Calculated properties

bare (100) facet of NiO, etch step CF4(g) → CF3 (on 1 Ni and 1 O) + F (on 1 Ni) (CF4 breaking its C-F bond), 1.38 nm² cell by r²SCAN+rVV10 (remark: no Hubbard U) => zero-point energy change upon adsorption prior to reaction 0.02 eV, ΔZPE of reaction (separated reactants → product) 0.01 eV
adsorbate-free Cu(111), Ga atom (bonded to C, and to 3 Cu of the surface) of intact adsorbed GaMe, coverage 1.14 per nm² by r²SCAN+rVV10 => bonded Ga–C distance 1.94 Å, minimum adsorbate–substrate bond length d(Ga–Cu) 2.39 Å, distance from Ga to the farthest surface Cu atom bonded to it 2.41 Å, height above the topmost non-hydrogen atom of the adsorbate-free surface 1.9 Å
rhombohedral Sb₂Te₃ in R3̄m, carbon-on-tellurium substitution, on the 6c site with 3 Sb neighbours at a mean 3.00 Å by HSE06 + a hydrogenic model with r²SCAN's band mass (remark: an unsure finite-size correction; spin-orbit coupling matters here, and is left out; this method missed its lab check) => transition level ε(0/-) measured from the VBM 0.00 eV, transition level ε(0/-) measured down from the CBM 0.43 eV, transition level ε(-/2-) measured from the VBM 0.00 eV, transition level ε(-/2-) measured down from the CBM 0.43 eV
LaRh3Ga2 in P6/mmm, r2SCAN structure by LAK => ρ₀λ product along a (constant mean free path approximation) 24.2 ×10⁻¹⁶ Ω m², ρ₀λ product along c (constant mean free path approximation) 5.34 ×10⁻¹⁶ Ω m², ρ·λ (constant-MFP model, with ρ taken as 3/Tr σ) 11.1 ×10⁻¹⁶ Ω m²